Computed values

the gas-phase reaction ZnHCl → Zn + HCl / ωB97M(2)//PBE0-D3(BJ) (remark: not checked against measurements) / reaction enthalpy at 298 K 117.0 kJ/mol
gas-phase reaction SiI3OC(CH3)(CHC(CH3)(O)) → CH3C(O)CHCCH2 + SiI3OH / ωB97M(2)//PBE0-D3(BJ) (remark: not checked against measurements) / reaction enthalpy at 298 K 137.2 kJ/mol
the gas-phase reaction BH2I → BI + H2 / ωB97M-V//PBE0-D3(BJ) (remark: not checked against measurements) / reaction enthalpy at 298 K 289.4 kJ/mol
gas-phase reaction GeH3(NHMe) → GeH2 + MeNH2 / ωB97M-V//PBE0-D3(BJ) (remark: not checked against measurements) / reaction enthalpy at 298 K 140.4 kJ/mol / Gibbs energy of reaction at 298 K and 1 bar 97 kJ/mol / Gibbs energy of reaction at 500 K and 1 bar 67 kJ/mol / Gibbs energy of reaction at 700 K and 1 bar 39 kJ/mol
gas-phase reaction Ru(EtCp)Me(CO)2 + SiH4 → Ru(EtCp)H(CO)2 + SiH3Me / r2SCAN-D4//PBE0-D3(BJ) (remark: not checked against measurements) / reaction enthalpy at 298 K -67.9 kJ/mol
gas-phase reaction W(CH3)6 → W(CH2)(CH3)4 + CH4 / r2SCAN-D4//PBE0-D3(BJ) (remark: not checked against measurements; a species has a lower, rearranged form) / reaction enthalpy at 298 K -4.5 kJ/mol
gas-phase reaction cyclo[CH(SiI3)CHCHCHCH] → Cp + SiI3 / r2SCAN-D4//PBE0-D3(BJ) (remark: not checked against measurements) / reaction enthalpy at 298 K 248.0 kJ/mol
gas-phase reaction Ti(C5Me5)(OMe)3 + NH3 → Ti(C5Me5)(NH2)(OMe)2 + MeOH / CCSD(T)//PBE0-D3(BJ) (remark: not checked against measurements) / reaction enthalpy at 298 K 61.9 kJ/mol
the gas-phase reaction Zr(NMe2)3(NEtMe) → Zr(NHMe)(NMe2)3 + C2H4 / ωB97M-V//PBE0-D3(BJ) (remark: not checked against measurements) / reaction enthalpy at 298 K 87.6 kJ/mol / Gibbs energy of reaction at 298 K and 1 bar 35 kJ/mol / Gibbs energy of reaction at 500 K and 1 bar -2 kJ/mol / Gibbs energy of reaction at 700 K and 1 bar -38 kJ/mol
the gas-phase silylation ZrCl4 + SiH4 → Zr(SiH3)Cl3 + HCl / PBE0-D3(BJ)//ωB97X-D3(BJ) (remark: not checked against measurements) / reaction enthalpy at 298 K 189.6 kJ/mol
gas-phase reaction HiPr-amd → CH3CH(CH3)NHC(CH3)N + CH3CHCH3, HiPr-amd: N,N'-diisopropylacetamidine / r2SCAN+rVV10//PBE0-D3(BJ) (remark: not checked against measurements) / reaction enthalpy at 298 K 288.0 kJ/mol
gas-phase reaction IrI3 + NH3 → IrI2(NH2) + HI / r2SCAN-D4//PBE0-D3(BJ) (remark: not checked against measurements; a ground state's spin is unsure) / reaction enthalpy at 298 K 57.7 kJ/mol
homogeneous gas-phase protolytic reaction between SiH2I2 and HCl producing SiH2ClI and HI / r2SCAN-D4//ωB97X-D3(BJ) / reaction enthalpy at 298 K -14.1 kJ/mol
the gas-phase reaction Si(CH3)3(OCH(CH2N(CH3)2)(CH3)) → Si(CH3)3(OCH(CH2NCH3)(CH3)) + CH3 / RPBE//PBE0-D3(BJ) (remark: not checked against measurements) / reaction enthalpy at 298 K 264.9 kJ/mol
gas-phase oxygen atom transfer reaction MoO2I2 + CO → MoOI2 + CO2 / PW6B95-D3(BJ)//ωB97X-D3(BJ) (remark: the same calculation in ωB97M-V missed its lab check on transition metals' reaction enthalpies) / reaction enthalpy at 298 K 22.3 kJ/mol
gas-phase reaction Ge(NMe2)4 + H2O → Ge(NMe2)3(OH) + HNMe2 / r2SCAN-D4//PBE0-D3(BJ) (remark: not checked against measurements) / reaction enthalpy at 298 K -26.1 kJ/mol
gas-phase reaction MoOCl2 → MoOCl + Cl / CCSD(T)//PBE0-D3(BJ) / reaction enthalpy at 298 K 417.2 kJ/mol
gas-phase reaction CoCp(CO) + cyclo[NHSiH2NHSiH2] → CoH(cyclo[NSiH2NHSiH2])Cp(CO), second reactant: a molecular model of a silazane ring of two Si; surface modeled: silicon nitride / PBE0-D3(BJ)//ωB97X-D3(BJ) (remark: not checked against measurements; a structure keeps a stray imaginary mode) / reaction enthalpy at 298 K 47.9 kJ/mol
gas-phase reaction CHCCHCCF2 → CHCCHCCF + F / r2SCAN-D4//PBE0-D3(BJ) (remark: not checked against measurements) / reaction enthalpy at 298 K 445.3 kJ/mol
gas-phase reaction MoOF4 → MoF4 + O / r2SCAN+rVV10//PBE0-D3(BJ) (remark: not checked against measurements) / reaction enthalpy at 298 K 623.8 kJ/mol
the gas-phase reaction In(OtBu)3 + H2S → In(OtBu)2(SH) + tBuOH / CCSD(T)//PBE0-D3(BJ) (remark: not checked against measurements) / reaction enthalpy at 298 K -48.6 kJ/mol
the gas-phase reaction Sc(OMe)3 + H2O → Sc(OH)(OMe)2 + MeOH / r2SCAN-D4//PBE0-D3(BJ) (remark: not checked against measurements) / reaction enthalpy at 298 K 9.2 kJ/mol
the gas-phase silylation Ta(CH3)3Cl2 + SiH4 → Ta(SiH3)(CH3)3Cl + HCl / ωB97M-V//ωB97X-D3(BJ) (remark: not checked against measurements) / reaction enthalpy at 298 K 177.2 kJ/mol / Gibbs energy of reaction at 100 °C and 1 bar 174.6 kJ/mol / Gibbs energy of reaction at 200 °C and 1 bar 172.8 kJ/mol / Gibbs energy of reaction at 300 °C and 1 bar 170.5 kJ/mol / Gibbs energy of reaction at 400 °C and 1 bar 168.0 kJ/mol
NbF5 + TiCl4 → NbClF4 + TiCl3F (gas-phase ligand exchange) / PBE0-D3(BJ)//ωB97X-D3(BJ) (remark: not checked against measurements) / reaction enthalpy at 298 K 4.2 kJ/mol